DFT results

Within r2SCAN, the (10-17) surface of KBe2(BO3)F2 (R32) is found to have a surface energy σ of 0.56 J/m².
MgZn2Be2Te5 (C2) was studied in a search for surface states (r²SCAN+rVV10) (remark: may differ on a face or cut of like energy), where its theoretical total extent of surface states into the band gap equals 0.19 eV, its theoretical extent of occupied surface states into the band gap equals 0.00 eV and its theoretical energy depth to which empty surface states extend into the bandgap equals 0.19 eV.
Within r²SCAN+rVV10, Bi5As11O23 (P1, No. 1) is found to have a bulk modulus of 28 GPa.
Ga5IrSi3O15 (P21/m) (carriers: electrons) was studied in HSE06, where its smallest principal electron effective mass (HSE06) equals 0.36 m0, its HSE06 conduction-band effective mass in the heavy-mass direction equals 0.45 m0, its assured electron DOS mass mde calculated with the HSE06 hybrid functional equals 0.40 m0, its n-type Fermi surface complexity factor Nv*K* from HSE06 equals 1, its assured electron complexity factor (HSE06) equals 1 and its HSE06 minimum direct CB1–CB2 splitting near the CBM equals 0.86 eV.